First-principles data

Calculations on CdO (Fm-3m) (+1.5% biaxial strain in the (111) plane) with GGA-PBEsol yield a wavenumber of the lowest-lying optical phonon at the Brillouin zone centre (negative if imaginary) of 234.6 cm⁻¹. With LDA, we obtain for Al<sub>4</sub>As<sub>3</sub>N (P-43m) an atomic volume of 18.5 A^3/atom. Calculations on Ti<sub>3</sub>SiRu<sub>4</sub> (Im-3m) with PET-OMAD-S (machine-learned potential) yield an isotropic aggregate V<sub>S</sub> of 3.824 km/s and a Debye temperature from elastic wave velocities of 530.6 K. With LDA, we obtain for wurtzite ZnS (P6<sub>3</sub>mc) a calculated E<sub>g</sub>^dir of 2.054 eV. In experiments on it, the band gap is 3.91 eV (2H, 2 K, gap at Gamma). With GGA-PBEsol, we obtain for Rh3Ag (P4/mmm) a bulk elastic modulus of 225 GPa. Calculations on 3C-SiC (F-43m) (-0.5% biaxial strain parallel to (001)) with HSEsol yield a calculated E<sub>g</sub>^dir of 5.697 eV. Experiment gives unstrained SiC (3C, F-43m) a smallest direct gap of 6.0 eV (298 K). Calculations on TiTaSi (P3m1) with GGA-PBEsol yield an atomic volume of 16.2 A^3/atom. Calculations on HfZr3N4 (P-6m2) with GGA-PBEsol yield an electrical resistivity at 300 K of 14.4 μΩ cm.